rhombohedral WV4 (R-3m, No. 166) by DFT-PBEsol -> resistivity times mean free path, ρλ (in the basal plane) 4.448 10⁻¹⁶ Ω m², resistivity times mean free path, ρλ (along c) 5.446 10⁻¹⁶ Ω m², Poisson's ratio (Hill average) 0.388, longitudinal speed of sound in a polycrystal 5.515 km/s, transverse speed of sound in a polycrystal 2.364 km/s, elastic Debye temperature 334.1 K
hexagonal RhIr (P-6m2, No. 187) by DFT-r2SCAN -> resistivity times mean free path, ρλ (in the basal plane) 4.755 10⁻¹⁶ Ω m², resistivity times mean free path, ρλ (along c) 3.147 10⁻¹⁶ Ω m²
In (I4/mmm) by MGGAC -> resistivity times mean free path, ρλ (in the basal plane) 7.371 10⁻¹⁶ Ω m², resistivity times mean free path, ρλ (along c) 6.917 10⁻¹⁶ Ω m²
Hf2CAl (R3m) by DFT-r2SCAN -> resistivity times mean free path, ρλ (in the basal plane) 14.93 10⁻¹⁶ Ω m², resistivity times mean free path, ρλ (along c) 171.9 10⁻¹⁶ Ω m²
hexagonal NiAgLa2Sb2 (P-6m2, No. 187) by DFT-PBEsol -> resistivity times mean free path, ρλ (in the basal plane) 17.58 10⁻¹⁶ Ω m², resistivity times mean free path, ρλ (along c) 28.78 10⁻¹⁶ Ω m², Poisson's ratio (Hill average) 0.324, longitudinal speed of sound in a polycrystal 3.963 km/s, transverse speed of sound in a polycrystal 2.023 km/s, elastic Debye temperature 232.2 K
tetragonal Zr3In (I4/mmm, No. 139) by DFT-PBEsol -> resistivity times mean free path, ρλ (in the basal plane) 10.21 10⁻¹⁶ Ω m², resistivity times mean free path, ρλ (along c) 20.41 10⁻¹⁶ Ω m²
LaRu2Ga2B (P4/mmm) by DFT-PBEsol -> resistivity times mean free path, ρλ (in the basal plane) 28.52 10⁻¹⁶ Ω m², resistivity times mean free path, ρλ (along c) 29.35 10⁻¹⁶ Ω m², Poisson's ratio (Hill average) 0.222, longitudinal speed of sound in a polycrystal 5.862 km/s, transverse speed of sound in a polycrystal 3.504 km/s, elastic Debye temperature 456.8 K
SrCuSi (P-6m2), on the lattice of SrGaSi by DFT-PBEsol -> resistivity times mean free path, ρλ (in the basal plane) 10.83 10⁻¹⁶ Ω m², resistivity times mean free path, ρλ (along c) 36.89 10⁻¹⁶ Ω m²
tetragonal Ru2YAsSi (I4mm, No. 107) by DFT-PBEsol -> resistivity times mean free path, ρλ (in the basal plane) 19.90 10⁻¹⁶ Ω m², resistivity times mean free path, ρλ (along c) 9.657 10⁻¹⁶ Ω m², Poisson's ratio (Hill average) 0.270, longitudinal speed of sound in a polycrystal 5.991 km/s, transverse speed of sound in a polycrystal 3.362 km/s, elastic Debye temperature 436.7 K
trigonal La2C (P-3m1, No. 164) by DFT-PBEsol -> resistivity times mean free path, ρλ (in the basal plane) 19.29 10⁻¹⁶ Ω m², resistivity times mean free path, ρλ (along c) 26.00 10⁻¹⁶ Ω m²
rhombohedral ZnCuPtSr (R3m, No. 160) by DFT-PBEsol -> resistivity times mean free path, ρλ (in the basal plane) 12.34 10⁻¹⁶ Ω m², resistivity times mean free path, ρλ (along c) 39.03 10⁻¹⁶ Ω m², Poisson's ratio (Hill average) 0.310, longitudinal speed of sound in a polycrystal 3.535 km/s, transverse speed of sound in a polycrystal 1.857 km/s, elastic Debye temperature 224.3 K
HfCuAl2 (P4/mmm) by DFT-r2SCAN -> resistivity times mean free path, ρλ (in the basal plane) 15.68 10⁻¹⁶ Ω m², resistivity times mean free path, ρλ (along c) 11.22 10⁻¹⁶ Ω m²
face-centered cubic Pt, (111) biaxial strain, ε∥ = +2.25%, ε⊥ = 0 by optB86b-vdW -> resistivity times mean free path, ρλ (in the basal plane) 3.897 10⁻¹⁶ Ω m², resistivity times mean free path, ρλ (along c) 3.393 10⁻¹⁶ Ω m², energy relative to the unstrained cell 25.70 meV/atom, mean in-plane stress, positive in tension 11.19 GPa
ZrTi2W (P4/mmm) by DFT-PBEsol -> resistivity times mean free path, ρλ (in the basal plane) 5.151 10⁻¹⁶ Ω m², resistivity times mean free path, ρλ (along c) 9.399 10⁻¹⁶ Ω m²
trigonal Zn2LaBaSb2 (P-3m1, No. 164) by DFT-PBEsol -> resistivity times mean free path, ρλ (in the basal plane) 22.34 10⁻¹⁶ Ω m², Poisson's ratio (Hill average) 0.216, longitudinal speed of sound in a polycrystal 3.891 km/s, transverse speed of sound in a polycrystal 2.341 km/s, elastic Debye temperature 255.9 K
tetragonal LiMgCa (I4mm, No. 107) by DFT-r2SCAN -> resistivity times mean free path, ρλ (in the basal plane) 13.43 10⁻¹⁶ Ω m², resistivity times mean free path, ρλ (along c) 13.04 10⁻¹⁶ Ω m²